First-principles data

[PBE+D3(BJ)] LiHP2O6 (space group R32): crystal density = 4.068 g/cm^3, nearest-neighbor distance averaged over all atoms = 1.644 Å, a-axis lattice constant = 4.451 Å, unit cell dimension c = 11.84 Å, average P-site bond length (3 nearest neighbors) = 1.675 Å
[rev-vdW-DF2] MgCu3O4 (space group I4mm, #107): crystal density = 4.782 g/cm^3, nearest-neighbor distance averaged over all atoms = 1.949 Å, a-axis lattice constant = 5.455 Å, unit cell dimension c = 6.512 Å, average Cu-site bond length (4 nearest neighbors) = 1.943 Å